Within GGA-PBEsol, a (001) surface slab of ZrWSi (film thickness ~8 Å, plane indexed on the ordered lattice, Ti replacing the outermost Zr atoms) is found to have a density of states within about 0.2 eV of the Fermi level of 0.687 states/eV per atom. Within r²SCAN, the Ar_i⁰ defect in Zr6MnS2 (space group No. 157) (27-atom supercell) is found to have a density of states within about 0.4 eV of the Fermi level of 0.693 states/eV per atom, a spin polarisation near the Fermi level of -5.96 % and a largest spin moment on one atom of 2.001 μB.